Hf on Ga's site next to Mg on Ga's site in beta-Ga2O3 (C2/m) (in its lowest form at each charge) was studied in HSEsol (remark: the supercell may bias an open shell's anisotropy; not checked against measurements), where its slope of defect formation energy vs. (001) biaxial tensile strain, charge state +1, Fermi level at VBM equals -182 meV/% and its first derivative of the defect formation energy with respect to tensile strain, [100] uniaxial stress, q = +1, Fermi level pinned at the top of the valence band equals -40 meV/%.
A Ti–H defect pair (Ti_Mg–Hᵢ) in rocksalt magnesium monoxide (lowest-energy configuration for each charge state) was studied in DFT-HSE06 (remark: the supercell may bias an open shell's anisotropy; not checked against measurements), where its minimum dE_f/dε over defect orientations for biaxial tensile strain in the (001) plane, charge state 0 equals -120 meV/%, its max. slope of formation energy vs. (001) biaxial tensile strain across orientational variants of the defect, charge 0 equals -101 meV/%, its strain derivative of the defect formation energy for uniaxial stress along [110] (tensile strain positive), charge state 0, minimum over defect orientations equals -69 meV/% and its maximum ∂E_form/∂ε over orientations, uniaxial tension along [110] with lateral relaxation, charge state 0 equals -45 meV/%.
Within DFT-r2SCAN, a substitutional vanadium impurity at the Al site in rhombohedral perovskite lanthanum aluminum oxide (lowest-energy configuration for each charge state) (remark: rough, as the host's stress is far from linear; the supercell may bias an open shell's anisotropy; not checked against measurements) is found to have a slope of defect formation energy vs. (001) biaxial tensile strain, charge state +1, Fermi level at VBM of -74 meV/%, a dE_f/dε for uniaxial stress ∥ [100] (ε > 0 in tension, q = +1, EF = E_VBM, min. over orientations) of -23 meV/% and a maximum strain derivative of the defect formation energy over orientations, uniaxial tension along [100], charge state +1, Fermi level at the VBM of -11 meV/%.
Within DFT-HSE06, a Na–H defect pair (Na_Ca–Hᵢ) in alpha-calcium difluoride (lowest-energy configuration for each charge state) (remark: the supercell may bias an open shell's anisotropy; not checked against measurements) is found to have a minimum dE_f/dε over defect orientations for biaxial tensile strain in the (001) plane, q = +1, EF at the VBM of -143 meV/%, a largest (most positive) strain derivative of the formation energy among defect orientations, (001) biaxial tension, charge state +1, Fermi level at the valence band maximum of -19 meV/%, a dE_f/dε for uniaxial stress ∥ [110] (ε > 0 in tension, q = +1, EF = E_VBM, min. over orientations) of -64 meV/% and a maximum strain derivative of the defect formation energy over orientations, uniaxial tension along [110], charge state +1, Fermi level at the VBM of -1 meV/%.
A Hf–N defect pair (Hf_La–N_O) in hexagonal lanthanum(III) oxide (lowest-energy configuration for each charge state) was studied in DD-r²SCAN (remark: the supercell may bias an open shell's anisotropy; not checked against measurements), where its slope of defect formation energy vs. (001) biaxial tensile strain, charge state +3, Fermi level at VBM equals 13 meV/%, its dE_f/dε for uniaxial stress ∥ [100] (ε > 0 in tension, q = +3, EF = E_VBM, min. over orientations) equals -16 meV/% and its maximum strain derivative of the defect formation energy over orientations, uniaxial tension along [100], charge state +3, Fermi level at the VBM equals 22 meV/%.
Within DFT-HSE06, a Hf–vacancy defect pair (Hf_Y–V_O) in cubic yttrium(III) oxide (lowest-energy configuration for each charge state) (remark: the supercell may bias an open shell's anisotropy; not checked against measurements) is found to have a minimum dE_f/dε over defect orientations for biaxial tensile strain in the (001) plane, charge state 0 of 39 meV/%, a max. slope of formation energy vs. (001) biaxial tensile strain across orientational variants of the defect, charge 0 of 47 meV/%, a strain derivative of the defect formation energy for uniaxial stress along [110] (tensile strain positive), charge state 0, minimum over defect orientations of -6 meV/% and a maximum ∂E_form/∂ε over orientations, uniaxial tension along [110] with lateral relaxation, charge state 0 of 42 meV/%.
Within DD-r²SCAN, a C–Cu defect pair (C_O–Cuᵢ) in low quartz (silicon(IV) oxide) (lowest-energy configuration for each charge state) (remark: the spin is unsure; the supercell may bias an open shell's anisotropy; not checked against measurements) is found to have a slope of defect formation energy vs. (001) biaxial tensile strain, charge state +1, Fermi level at VBM of -85 meV/%, a dE_f/dε for uniaxial stress ∥ [100] (ε > 0 in tension, q = +1, EF = E_VBM, min. over orientations) of -69 meV/% and a maximum strain derivative of the defect formation energy over orientations, uniaxial tension along [100], charge state +1, Fermi level at the VBM of -12 meV/%.
Within DFT-r2SCAN, a Ba–N defect pair (Ba_Hf–N_O) in monoclinic hafnium dioxide (P2₁/c, no. 14) (lowest-energy configuration for each charge state) (remark: the supercell may bias an open shell's anisotropy; not checked against measurements) is found to have a slope of defect formation energy vs. (001) biaxial tensile strain, charge state +2, Fermi level at VBM of -309 meV/% and a first derivative of the defect formation energy with respect to tensile strain, [100] uniaxial stress, q = +2, Fermi level pinned at the top of the valence band of -64 meV/%.
Os on Sn's site in rutile SnO2 (P42/mnm) (in its lowest form at each charge) was studied in DD-r²SCAN (remark: the supercell may bias an open shell's anisotropy; not checked against measurements), where its slope of defect formation energy vs. (001) biaxial tensile strain, charge state +1, Fermi level at VBM equals 79 meV/% and its first derivative of the defect formation energy with respect to tensile strain, [100] uniaxial stress, q = +1, Fermi level pinned at the top of the valence band equals 16 meV/%.
Zr on Al's site next to interstitial H in alpha-Al2O3 (R-3c) (in its lowest form at each charge) was studied in DD-r²SCAN (remark: the supercell may bias an open shell's anisotropy; not checked against measurements), where its slope of defect formation energy vs. (001) biaxial tensile strain, charge state -1, Fermi level at VBM equals -634 meV/%, its dE_f/dε for uniaxial stress ∥ [100] (ε > 0 in tension, q = -1, EF = E_VBM, min. over orientations) equals -229 meV/% and its maximum strain derivative of the defect formation energy over orientations, uniaxial tension along [100], charge state -1, Fermi level at the VBM equals -217 meV/%.
A Cl–vacancy defect pair (Cl_O–V_Cu) in cuprite dicopper oxide (lowest-energy configuration for each charge state) was studied in DFT-HSE06 (remark: the supercell may bias an open shell's anisotropy; not checked against measurements), where its minimum dE_f/dε over defect orientations for biaxial tensile strain in the (001) plane, q = -1, EF at the VBM equals 9 meV/%, its largest (most positive) strain derivative of the formation energy among defect orientations, (001) biaxial tension, charge state -1, Fermi level at the valence band maximum equals 13 meV/%, its dE_f/dε for uniaxial stress ∥ [110] (ε > 0 in tension, q = -1, EF = E_VBM, min. over orientations) equals -12 meV/% and its maximum strain derivative of the defect formation energy over orientations, uniaxial tension along [110], charge state -1, Fermi level at the VBM equals 18 meV/%.
P on Si's site next to a vacancy of O in ZrSiO4 (I41/amd) (in its lowest form at each charge) was studied in DFT-HSE06 (remark: the supercell may bias an open shell's anisotropy; not checked against measurements), where its strain derivative of the formation energy in charge state 0 under tensile biaxial strain in the (001) plane equals 19 meV/%, its strain derivative of the defect formation energy for uniaxial stress along [100] (tensile strain positive), charge state 0, minimum over defect orientations equals 4 meV/% and its maximum ∂E_form/∂ε over orientations, uniaxial tension along [100] with lateral relaxation, charge state 0 equals 14 meV/%.
Within DFT-HSE06, La on Hf's site next to Ti on Hf's site in HfSiO4 (I41/amd) (in its lowest form at each charge) (remark: the supercell may bias an open shell's anisotropy; not checked against measurements) is found to have a strain derivative of the formation energy in charge state 0 under tensile biaxial strain in the (001) plane of -182 meV/%, a strain derivative of the defect formation energy for uniaxial stress along [100] (tensile strain positive), charge state 0, minimum over defect orientations of -110 meV/% and a maximum ∂E_form/∂ε over orientations, uniaxial tension along [100] with lateral relaxation, charge state 0 of -62 meV/%.
A Sr–vacancy defect pair (Sr_Zr–V_O) in m-zirconium oxide (lowest-energy configuration for each charge state) was studied in DFT-r2SCAN (remark: the supercell may bias an open shell's anisotropy; not checked against measurements), where its slope of defect formation energy vs. (001) biaxial tensile strain, charge state -1, Fermi level at VBM equals -174 meV/% and its first derivative of the defect formation energy with respect to tensile strain, [100] uniaxial stress, q = -1, Fermi level pinned at the top of the valence band equals -65 meV/%.
Within DFT-HSE06, Hf on Si's site next to Si on N's site in beta-Si3N4 (P63/m) (in its lowest form at each charge) (remark: the supercell may bias an open shell's anisotropy; not checked against measurements) is found to have a slope of defect formation energy vs. (001) biaxial tensile strain, charge state -2, Fermi level at VBM of -383 meV/%, a dE_f/dε for uniaxial stress ∥ [100] (ε > 0 in tension, q = -2, EF = E_VBM, min. over orientations) of -196 meV/% and a maximum strain derivative of the defect formation energy over orientations, uniaxial tension along [100], charge state -2, Fermi level at the VBM of 29 meV/%.
Mg on Hf's site next to Ti on Hf's site in HfZrO4 (Pc) (an ordered alloy, in its lowest form at each charge) was studied in DFT-r2SCAN (remark: the pair may not be bound; the supercell may bias an open shell's anisotropy; not checked against measurements), where its slope of defect formation energy vs. (001) biaxial tensile strain, charge state -3, Fermi level at VBM equals -8 meV/% and its first derivative of the defect formation energy with respect to tensile strain, [100] uniaxial stress, q = -3, Fermi level pinned at the top of the valence band equals 57 meV/%.